triclinic Ca2Nb2O7 (space group P-1), at T = 300 K; r2SCAN meta-GGA; size of cubic forces relative to harmonic forces in per cent for classical thermal motion 16; 4ph percentage of the scattering rate of heat-carrying modes 10; coherence contribution to lattice thermal conductivity in percent 19
cubic Ba2ZrSnO6 (space group Fm-3m), at T = 600 K; r2SCAN meta-GGA; size of cubic forces relative to harmonic forces in per cent for classical thermal motion 20; 4ph percentage of the scattering rate of heat-carrying modes 20; coherence contribution to lattice thermal conductivity in percent 12
A-type Pr2O3 (space group P-3m1), at T = 300 K; r2SCAN meta-GGA; size of cubic forces relative to harmonic forces in per cent for classical thermal motion 16; 4ph percentage of the scattering rate of heat-carrying modes 14; coherence contribution to lattice thermal conductivity in percent 5
orthorhombic CuZnRhO4 (space group Imma), at T = 300 K; r2SCAN meta-GGA; size of cubic forces relative to harmonic forces in per cent for classical thermal motion 16; 4ph percentage of the scattering rate of heat-carrying modes 5; coherence contribution to lattice thermal conductivity in percent 1
orthorhombic MgHgTe2 (space group Pmn2_1), at T = 300 K; r2SCAN+rVV10; size of cubic forces relative to harmonic forces in per cent for classical thermal motion 26; 4ph percentage of the scattering rate of heat-carrying modes 38; coherence contribution to lattice thermal conductivity in percent 9
orthorhombic SmCrO3 (space group Pnma), at T = 300 K; r2SCAN+U; size of cubic forces relative to harmonic forces in per cent for classical thermal motion 14; 4ph percentage of the scattering rate of heat-carrying modes 4; coherence contribution to lattice thermal conductivity in percent 4
hexagonal Ba3Fe2WO9 (space group P6_3mc), at T = 600 K; r2SCAN+U; size of cubic forces relative to harmonic forces in per cent for classical thermal motion 23; 4ph percentage of the scattering rate of heat-carrying modes 14; coherence contribution to lattice thermal conductivity in percent 41
delta′-Ti2N (space group I4_1/amd), at T = 600 K; r2SCAN meta-GGA; size of cubic forces relative to harmonic forces in per cent for classical thermal motion 17; 4ph percentage of the scattering rate of heat-carrying modes 5; coherence contribution to lattice thermal conductivity in percent 1